Computed values

## surface reaction OSiO_ads → SiO_ads + O_ads on IrAl(110), Al/Ir termination
harmonic transition-state theory on rev-vdW-DF2 results
remark: this method missed its lab check on barriers
log10 of the forward rate coefficient in s⁻¹ at 200 °C: 0.0
log10 of the forward rate coefficient in s⁻¹ at 300 °C: 2.3
log10 of the forward rate coefficient in s⁻¹ at 400 °C: 3.9

## surface reaction Ni(CH<sub>2</sub>CHCH<sub>2</sub>)<sub>2</sub>(ads) + H(ads) → Ni(CH<sub>2</sub>CHCH<sub>2</sub>)(ads) + CH<sub>3</sub>CHCH<sub>2</sub>(ads) on Ni(111)
harmonic transition-state theory on r2SCAN+rVV10//rev-vdW-DF2 results
remark: the same calculation in rev-vdW-DF2 missed its lab check on barriers; the saddle is only one stage's, and another may be higher; DFT didn't follow the whole path
log10 of the forward rate constant in s⁻¹ at 200 °C, per site at unit coverages: 1.7
log10 of the forward rate constant in s⁻¹ at 300 °C, per site at unit coverages: 3.7
log10 of the forward rate constant in s⁻¹ at 400 °C, per site at unit coverages: 5.2
log10 k<sub>b</sub> (s⁻¹ per site, unit coverages) at 300 °C: 5.2

## decomposition of adsorbed Mo(CO)6 to adsorbed Mo(CO)5 and adsorbed CO on Mo(110) with 11.4 preadsorbed H atoms per nm², in-plane cell area 1.75 nm²
harmonic transition-state theory on RPBE//rev-vdW-DF2 results
remark: may be too fast, as any rise to the separated fragments isn't counted
log10 of the forward rate coefficient in s⁻¹ at 200 °C: 13.0
log10 of the forward rate coefficient in s⁻¹ at 300 °C: 13.1
log10 of the forward rate coefficient in s⁻¹ at 400 °C: 13.1
log10 of the reactive sticking coefficient at 300 °C, neglecting site blocking by the layer: 0.0

## the reaction CH3N(CH2)CH2CN(CH)CH3* → CH3N(CH)CH2CN(CH)CH3* + H* on Al/Co-terminated CoAl(110)
harmonic transition-state theory on r2SCAN+rVV10//rev-vdW-DF2 results
remark: the same calculation in rev-vdW-DF2 missed its lab check on barriers; the slab's lower magnetic state isn't used
log10 of the forward rate coefficient in s⁻¹ at 200 °C: 9.4
log10 of the forward rate coefficient in s⁻¹ at 300 °C: 10.0
log10 of the forward rate coefficient in s⁻¹ at 400 °C: 10.5
log10 k<sub>b</sub> (s⁻¹ per site, unit coverages) at 300 °C: 7.3

## reaction Rh(C2H4)2(acac)* → Rh(CH3C(O)CHC(CH2)O)(C2H4)2* + H* on Rh(111), acac: acetylacetonate
harmonic transition-state theory on rev-vdW-DF2 results
remark: this method missed its lab check on barriers; it probably has a faster way to split
log10 of the forward rate coefficient in s⁻¹ at 200 °C: 9.5
log10 of the forward rate coefficient in s⁻¹ at 300 °C: 10.1
log10 of the forward rate coefficient in s⁻¹ at 400 °C: 10.5
log10 k<sub>b</sub> (s⁻¹ per site, unit coverages) at 300 °C: 5.2
log10 of the reactive sticking coefficient at 300 °C: 0.0

## scission of surface-bound CH<sub>3</sub>CH(C)NC(CH<sub>3</sub>)NCH(CH)CH<sub>3</sub> into surface-bound CH<sub>3</sub>CH(CH)NC(CH<sub>3</sub>)N and CH<sub>3</sub>CHC on Co(0001)
harmonic transition-state theory on RPBE//rev-vdW-DF2 results
log10 of the forward rate coefficient in s⁻¹ at 200 °C: 5.2
log10 of the forward rate coefficient in s⁻¹ at 300 °C: 6.7
log10 of the forward rate coefficient in s⁻¹ at 400 °C: 7.7
log10 k<sub>b</sub> (s⁻¹ per site, unit coverages) at 300 °C: 0.6

## the reaction PF2* → PF* + F* on Si-terminated NiSi2(111)
harmonic transition-state theory on RPBE//rev-vdW-DF2 results
log10 of the forward rate coefficient in s⁻¹ at 200 °C: 4.2
log10 of the forward rate coefficient in s⁻¹ at 300 °C: 5.6
log10 of the forward rate coefficient in s⁻¹ at 400 °C: 6.6
log10 k<sub>b</sub> (s⁻¹ per site, unit coverages) at 300 °C: -2.1

## the reaction CH2C(C)CCHCHC* → CCHCHC* + CH2CC* on Ru(0001)
harmonic transition-state theory on optB88-vdW//rev-vdW-DF2 results
remark: the same calculation in rev-vdW-DF2 missed its lab check on barriers
log10 of the forward rate coefficient in s⁻¹ at 200 °C: 6.4
log10 of the forward rate coefficient in s⁻¹ at 300 °C: 7.6
log10 of the forward rate coefficient in s⁻¹ at 400 °C: 8.5
log10 k<sub>b</sub> (s⁻¹ per site, unit coverages) at 300 °C: 3.7

## the reaction C2H5* → C2H4* + H* on W(110)
harmonic transition-state theory on rev-vdW-DF2 results
remark: this method missed its lab check on barriers
log10 of the forward rate coefficient in s⁻¹ at 200 °C: 11.2
log10 of the forward rate coefficient in s⁻¹ at 300 °C: 11.5
log10 of the forward rate coefficient in s⁻¹ at 400 °C: 11.7
log10 k<sub>b</sub> (s⁻¹ per site, unit coverages) at 300 °C: 5.0

## decomposition of surface-bound CH<sub>3</sub>CH(CH<sub>3</sub>)OH to surface-bound CH<sub>3</sub>CH(CH<sub>3</sub>)O and hydrogen adatom on Cu(111)
harmonic transition-state theory on optB88-vdW//rev-vdW-DF2 results
remark: the same calculation in rev-vdW-DF2 missed its lab check on barriers
log10 of the forward rate coefficient in s⁻¹ at 200 °C: 2.7
log10 of the forward rate coefficient in s⁻¹ at 300 °C: 4.5
log10 of the forward rate coefficient in s⁻¹ at 400 °C: 5.7
log10 k<sub>b</sub> (s⁻¹ per site, unit coverages) at 300 °C: 3.4
log10 of the reactive sticking coefficient at 300 °C: -6.6

## loss of the cyclo-C(CHCH<sub>3</sub>)CHCHCHCH ligand from Ir(cyclo-C(CHCH<sub>3</sub>)CHCHCHCH)(CO)<sub>2</sub>* to the Ir(111) surface, leaving Ir(CO)<sub>2</sub>*
harmonic transition-state theory on rev-vdW-DF2 results
remark: this method missed its lab check on barriers
log10 of the forward rate coefficient in s⁻¹ at 200 °C: 6.6
log10 of the forward rate coefficient in s⁻¹ at 300 °C: 7.7
log10 of the forward rate coefficient in s⁻¹ at 400 °C: 8.5
log10 k<sub>b</sub> (s⁻¹ per site, unit coverages) at 300 °C: 5.6

## dissociation of adsorbed Al(N(CH<sub>3</sub>)<sub>2</sub>)Br into Al(N(CH<sub>3</sub>)<sub>2</sub>)* and Br* on Al-terminated γ-TiAl(110)
harmonic transition-state theory on RPBE//rev-vdW-DF2 results
log10 of the forward rate coefficient in s⁻¹ at 200 °C: 4.7
log10 of the forward rate coefficient in s⁻¹ at 300 °C: 6.1
log10 of the forward rate coefficient in s⁻¹ at 400 °C: 7.0
log10 k<sub>b</sub> (s⁻¹ per site, unit coverages) at 300 °C: 12.6

## the reaction SiH3CH3* → SiH2CH3* + H* on Si-terminated C54-TiSi2(111)
harmonic transition-state theory on RPBE//rev-vdW-DF2 results
remark: only an estimate, as no saddle converged; the reactant is unbound in this method, so this means little
log10 of the forward rate coefficient in s⁻¹ at 200 °C: 11.2
log10 of the forward rate coefficient in s⁻¹ at 300 °C: 11.3
log10 of the forward rate coefficient in s⁻¹ at 400 °C: 11.3

## F atom transfer from adsorbed SiCl<sub>2</sub>F to the Si-terminated Mo<sub>3</sub>Si(110) surface, leaving SiCl<sub>2</sub>*
harmonic transition-state theory on r2SCAN+rVV10//rev-vdW-DF2 results
remark: the same calculation in rev-vdW-DF2 missed its lab check on barriers
log10 of the forward rate coefficient in s⁻¹ at 200 °C: 5.4
log10 of the forward rate coefficient in s⁻¹ at 300 °C: 6.7
log10 of the forward rate coefficient in s⁻¹ at 400 °C: 7.7
log10 k<sub>b</sub> (s⁻¹ per site, unit coverages) at 300 °C: 9.5

## the reaction cyclo[CH(SiI2)CHCHCHCH]* → (Cp)* + SiI2* on Ni/Si-terminated NiSi(111)
harmonic transition-state theory on optB88-vdW//rev-vdW-DF2 results
remark: the same calculation in rev-vdW-DF2 missed its lab check on barriers
log10 of the forward rate coefficient in s⁻¹ at 200 °C: 8.0
log10 of the forward rate coefficient in s⁻¹ at 300 °C: 9.0
log10 of the forward rate coefficient in s⁻¹ at 400 °C: 9.7

## dissociation step SiCl<sub>2</sub>CH<sub>3</sub>(a) → CH<sub>3</sub>(a) + SiCl<sub>2</sub>(a) on the Si-terminated (10-11) slab of hexagonal MoSi<sub>2</sub>
harmonic transition-state theory on RPBE//rev-vdW-DF2 results
log10 of the forward rate coefficient in s⁻¹ at 200 °C: 2.2
log10 of the forward rate coefficient in s⁻¹ at 300 °C: 3.9
log10 of the forward rate coefficient in s⁻¹ at 400 °C: 5.2
log10 k<sub>b</sub> (s⁻¹ per site, unit coverages) at 300 °C: 2.4

## CHCHC* → CHC* + CH* on Al/Sc-terminated Al<sub>3</sub>Sc(111)
harmonic transition-state theory on r2SCAN+rVV10//rev-vdW-DF2 results
remark: the same calculation in rev-vdW-DF2 missed its lab check on barriers; the saddle has no imaginary mode on a rigid slab
log10 of the forward rate coefficient in s⁻¹ at 200 °C: -0.2
log10 of the forward rate coefficient in s⁻¹ at 300 °C: 2.3
log10 of the forward rate coefficient in s⁻¹ at 400 °C: 4.0
log10 k<sub>b</sub> (s⁻¹ per site, unit coverages) at 300 °C: 4.5

## the reaction Nb(CH3)3Cl2* + SiH3* → Nb(CH3)3Cl* + SiH3Cl* on Si-terminated NbSi2(10-12)
harmonic transition-state theory on rev-vdW-DF2 results
remark: this method missed its lab check on barriers; the barrier may be too low, as DFT didn't follow the whole path
log10 of the forward rate constant in s⁻¹ at 200 °C, per site at unit coverages: 3.6
log10 of the forward rate constant in s⁻¹ at 300 °C, per site at unit coverages: 5.5
log10 of the forward rate constant in s⁻¹ at 400 °C, per site at unit coverages: 6.7
log10 k<sub>b</sub> (s⁻¹ per site, unit coverages) at 300 °C: 3.8

## the reaction CH3CCH2* → CH3CCH* + H* on Co/Si-terminated CoSi(100)
harmonic transition-state theory on RPBE//rev-vdW-DF2 results
log10 of the forward rate coefficient in s⁻¹ at 200 °C: 1.2
log10 of the forward rate coefficient in s⁻¹ at 300 °C: 3.3
log10 of the forward rate coefficient in s⁻¹ at 400 °C: 4.7
log10 k<sub>b</sub> (s⁻¹ per site, unit coverages) at 300 °C: 8.2

## acetylacetonate detachment step on Al–Ni-terminated NiAl(110) (Al(N(CH<sub>3</sub>)<sub>2</sub>)2(acac)* → Al(N(CH<sub>3</sub>)<sub>2</sub>)2* + acac*), acac: acetylacetonate
harmonic transition-state theory on RPBE//rev-vdW-DF2 results
remark: the saddle has no imaginary mode on a rigid slab; the barrier may be too low, as DFT didn't follow the whole path; the saddle is mainly another motion than the bond's breaking
log10 of the forward rate coefficient in s⁻¹ at 200 °C: -0.1
log10 of the forward rate coefficient in s⁻¹ at 300 °C: 2.3
log10 of the forward rate coefficient in s⁻¹ at 400 °C: 3.9
log10 k<sub>b</sub> (s⁻¹ per site, unit coverages) at 300 °C: 5.5
log10 of the reactive sticking coefficient at 300 °C: -18.3

## reaction Al(CH3CH(CH2)CH3)2(Cp)* → Al(CH3CH(CH2)CH3)2* + (Cp)* on Al-terminated θ-CuAl2(001)
harmonic transition-state theory on rev-vdW-DF2 results
remark: this method missed its lab check on barriers; an earlier saddle may be higher; no saddle was found on the path
log10 of the forward rate coefficient in s⁻¹ at 200 °C: 12.6
log10 of the forward rate coefficient in s⁻¹ at 300 °C: 12.8
log10 of the forward rate coefficient in s⁻¹ at 400 °C: 12.9
log10 k<sub>b</sub> (s⁻¹ per site, unit coverages) at 300 °C: 8.3
log10 of the reactive sticking coefficient at 300 °C: 0.0

## step in which adsorbed NH<sub>3</sub> and adsorbed Br react to give adsorbed NH<sub>2</sub> and adsorbed HBr on N/Ti-terminated TiN(100)
harmonic transition-state theory on r2SCAN+rVV10//rev-vdW-DF2 results
remark: the same calculation in rev-vdW-DF2 missed its lab check on barriers; freeing the products takes more than this barrier; a lower minimum lies just before the saddle; no saddle was found on the path; a reactant or product has no intact minimum
log10 of the forward rate constant in s⁻¹ at 200 °C, per site at unit coverages: -8.4
log10 of the forward rate constant in s⁻¹ at 300 °C, per site at unit coverages: -4.5
log10 of the forward rate constant in s⁻¹ at 400 °C, per site at unit coverages: -1.7

## reaction W(cyclo[CCHCHCHCHCH])* → W* + cyclo[CCHCHCHCHCH]* on Si-terminated tetragonal WSi2(112)
harmonic transition-state theory on RPBE//rev-vdW-DF2 results
remark: only an estimate, as no saddle converged
log10 of the forward rate coefficient in s⁻¹ at 200 °C: -1.9
log10 of the forward rate coefficient in s⁻¹ at 300 °C: 0.9
log10 of the forward rate coefficient in s⁻¹ at 400 °C: 2.8
log10 k<sub>b</sub> (s⁻¹ per site, unit coverages) at 300 °C: 9.4

## bond scission in MoO<sub>2</sub>(NH<sub>3</sub>)Br<sub>2</sub>* to give MoO<sub>2</sub>Br<sub>2</sub>* and NH<sub>3</sub>* on a β-Mo<sub>2</sub>N(001) slab terminated by Mo and N atoms
harmonic transition-state theory on RPBE//rev-vdW-DF2 results
log10 of the forward rate coefficient in s⁻¹ at 200 °C: 7.0
log10 of the forward rate coefficient in s⁻¹ at 300 °C: 8.2
log10 of the forward rate coefficient in s⁻¹ at 400 °C: 9.1

## Ta(C<sub>2</sub>H<sub>5</sub>)Br<sub>4</sub>(a) + H(a) → TaBr<sub>4</sub>(a) + C<sub>2</sub>H<sub>6</sub>(a) on Al<sub>3</sub>Ta(110) (Al-terminated)
harmonic transition-state theory on optB88-vdW//rev-vdW-DF2 results
remark: the same calculation in rev-vdW-DF2 missed its lab check on barriers; a lower minimum lies just before the saddle
log10 of the forward rate constant in s⁻¹ at 200 °C, per site at unit coverages: 9.5
log10 of the forward rate constant in s⁻¹ at 300 °C, per site at unit coverages: 10.1
log10 of the forward rate constant in s⁻¹ at 400 °C, per site at unit coverages: 10.6